Simulation summary

When a (0001)-oriented Co2Ga3 surface (space group P-3m1) is calculated with r2SCAN, the γ_surf is 1.61 J/m2. We ran r²SCAN+U on CuMgCoO3 (space group Cm) and found that its maximum local moment m_max is 2.57 μ_B, its volume magnetization μ0M is 0.40 T and its E(lowest non-FM order) − E(FM) is -51 meV per magnetic atom. We ran r²SCAN+U on a (001)-oriented Ni2FeSbO6 surface (space group Pna21) and found that its γ_surf is 0.96 J/m2. When SrNiAlSi2 (space group R-3m) is calculated with r2SCAN, the net magnetic moment μ is 0.00 μB per atom. When a (0001)-oriented CaSn2As2 surface (space group R-3m) is calculated with r²SCAN+rVV10, the ionization potential (IP) is 3.77 eV. When Ba2MnAuTe2F3 (space group Cm) is calculated with r²SCAN+rVV10, the mass per unit volume is 6.22 g/cc, the cohesive energy (E_coh) is 4.55 eV per atom and the D(EF) is 0.102 per eV per atom. When CaLaMgNbO6 (space group P21) is calculated with r²SCAN+U, the mass per unit volume is 5.28 g/cc. We ran HSE06 on Rh2O3(II)-type diiron trioxide and found that its mean AM spin splitting at the HSE06 level is 0.051 eV. We ran r²SCAN+rVV10 on Ir2VO7 (space group Pna21) and found that its formation energy from the elements is -1.40 eV per atom. We ran r2SCAN on Ti4Cr2AlSn (space group P-4m2) and found that its mean atomic volume is 16.6 Å^3/atom. When Mg7Mn5V4O16 (space group R3m) is calculated with r²SCAN+U, the net magnetic moment μ is 0.00 μB per atom. We ran r²SCAN+rVV10 on YCr2As3 (space group P63/mmc) and found that its mean atomic volume is 19.0 Å^3/atom.